Computed values

Calculations on a single Ru atom adsorbed on Cu(100) at a biaxial strain of −1.5% with RPBE (remark: not checked against measurements) yield a hopping diffusion barrier in the easiest direction of 0.739 eV and a barrier for exchange with a surface atom of 0.741 eV.